Simulation summary

Compound, System, Method, Remark, Quadrupole coupling C_Q of ¹¹⁵In [MHz]
amorphous InGaZnO4, "In atom (bonded to 5 O; 3.64 Å from the defect) at interstitial H (charge +1; as a hydroxyl; nearest metals Zn at 2.3 Å, In at 2.5 Å, In at 2.6 Å, Ga at 2.8 Å and Zn at 3.0 Å)", HSE06 on r2SCAN geometries, "such values missed their lab check, which had only other elements; a learned potential made the glass", 253